Computed values

compound, symmetry, method, calculated band gap [eV]
Ag2MgGeS2Se2, Fmm2, AM05, 0.38
AgIn2Sn, P4mm, HSE06, 0.00
Tl2NbIO6, R3m, HSE06, 3.80
Bi1 C2 O6 Sb1, R3m, HSE06+D3, 2.61